clean TiN(100), full inhibitor layer of phenol (bound by phenol → C6H5O* + ½ H2), supercell area 1.78 nm², surface density 5.6 molecules per nm² | r2SCAN+rVV10 (remark: this method missed its lab check on layers' densities and losses; its electronic state is in doubt) | mean ΔEr per molecule: -1.62 eV
disordered RuO2/Ru(0001) with 3.8 OH nm⁻², a stand-in for ruthenium's native oxide, full inhibitor layer of butylphosphonic acid (bound by BuPO3H2 + OH* → PC4H10O3* + H2O), supercell area 1.57 nm², surface density 3.8 molecules per nm² | rev-vdW-DF2//r2SCAN+rVV10 (remark: r2SCAN+rVV10 missed its lab check on layers' densities and losses; its electronic state is in doubt; one patch of a glass that a learned potential made; sensitive to the site) | mean ΔEr per molecule: -1.01 eV
amorphous HfO2 film surface with an areal OH density of 6.7/nm², full inhibitor layer of butylsilane (bound by SiH3(nBu) + H* → SiC4H11* + H2), supercell area 1.19 nm², surface density 4.2 molecules per nm² | ωB97M-V//r2SCAN+rVV10 (remark: r2SCAN+rVV10 missed its lab check on layers' densities and losses; one patch of a glass that a learned potential made; this layer may not form) | mean ΔEr per molecule: -1.36 eV
bare Ir(111), full inhibitor layer of (dimethylamino)trimethylsilane (bound by SiMe3(NMe2) → SiC5H14N* + ½ H2), 1.59 nm² cell, 1.9 molecules per nm² | r2SCAN+rVV10 (remark: this method missed its lab check on layers' densities and losses) | mean ΔEr per molecule: -1.21 eV
amorphous MoO3 with 4.1 OH per nm² (a model of molybdenum's native oxide), full inhibitor layer of bis(dimethylamino)dimethylsilane (bound by SiMe2(NMe2)2 + H* → SiC4H12N* + C2H7N), 1.46 nm² cell, 2.0 molecules per nm² | r2SCAN+rVV10 (remark: this method missed its lab check on layers' densities and losses; one patch of a glass that a learned potential made; this layer may not form) | mean ΔEr per molecule: -1.16 eV
W (110), bare, full inhibitor layer of pinacolborane (bound by HBpin → BC6H12O2* + ½ H2), supercell area 1.48 nm², surface density 2.7 molecules per nm² | optB88-vdW//r2SCAN+rVV10 (remark: r2SCAN+rVV10 missed its lab check on layers' densities and losses) | mean ΔEr per molecule: -1.28 eV